| Crystal | Symmetry | Method | Result |
|---|---|---|---|
| RbSF₅ | Pnma, No. 62 | r²SCAN | mean Bader effective charge QB of Rb 0.94 e; mean Bader effective charge QB of S 2.38 e; mean Bader effective charge QB of F -0.66 e |
| CsRb₂ScI₆ | R3, No. 146 | r2SCAN+rVV10 | mean Bader effective charge QB of Cs 0.81 e; mean Bader effective charge QB of Rb 0.85 e; mean Bader effective charge QB of Sc 1.83 e; mean Bader effective charge QB of I -0.72 e |
| YPd₆Zn | P4/mmm, No. 123 | r²SCAN | mean Bader effective charge QB of Y 1.74 e; mean Bader effective charge QB of Pd -0.38 e; mean Bader effective charge QB of Zn 0.56 e |
| K₂MgP₂S₆ | P2₁/c, No. 14 | r2SCAN+rVV10 | mean Bader effective charge QB of K 0.86 e; mean Bader effective charge QB of Mg 1.70 e; mean Bader effective charge QB of P 1.37 e; mean Bader effective charge QB of S -1.02 e |
| LaIr3Sn2 | P6/mmm | r²SCAN | mean Bader effective charge QB of La 1.69 e; mean Bader effective charge QB of Ir -0.99 e; mean Bader effective charge QB of Sn 0.64 e |
| RbKSiTe3 | P-1 | r2SCAN+rVV10 | mean Bader effective charge QB of Rb 0.80 e; mean Bader effective charge QB of K 0.81 e; mean Bader effective charge QB of Si 0.94 e; mean Bader effective charge QB of Te -0.85 e |
| AuTaS₂ | P-6m2, No. 187 | r²SCAN | mean Bader effective charge QB of Au 0.17 e; mean Bader effective charge QB of Ta 1.64 e; mean Bader effective charge QB of S -0.90 e |
| La₃InSe₂ | Immm, No. 71 | r2SCAN+rVV10 | mean Bader effective charge QB of La 1.50 e; mean Bader effective charge QB of In -1.59 e; mean Bader effective charge QB of Se -1.46 e |
| Sr₂Pd₄AlSn₃ | P-4m2, No. 115 | r²SCAN | mean Bader effective charge QB of Sr 1.42 e; mean Bader effective charge QB of Pd -1.12 e; mean Bader effective charge QB of Al 1.21 e; mean Bader effective charge QB of Sn 0.15 e |
| LaAg₂GaSn | P4/nmm, No. 129 | r²SCAN | mean Bader effective charge QB of La 1.55 e; mean Bader effective charge QB of Ag -0.60 e; mean Bader effective charge QB of Ga -0.05 e; mean Bader effective charge QB of Sn -0.30 e |
| MgPd₂Zn | P4/mmm, No. 123 | r²SCAN | mean Bader effective charge QB of Mg 1.58 e; mean Bader effective charge QB of Pd -1.02 e; mean Bader effective charge QB of Zn 0.45 e |
| RbClF₂ | P6₃/mmc, No. 194 | r²SCAN | mean Bader effective charge QB of Rb 0.93 e; mean Bader effective charge QB of Cl 0.27 e; mean Bader effective charge QB of F -0.60 e |